Computed values

Task: estimate the LDA result for PdAg2Cu3Sn6 in P3m1.
Answer: mean density of states in a window of roughly ±0.4 eV centred on EF 0.372 states/eV per atom